Computed values

formula & space group & method & result \\
\hline
BiSeO & I4/mmm & MACE-MPA-0 (machine-learned potential) & V/N 21.2 A^3/atom \\
ScAuTe$_2$ & R$\bar{3}$m & BEEF-vdW & C13 31.21 GPa; C33 147.7 GPa; C44 3.28 GPa; Poisson's ratio (Hill) 0.380 \\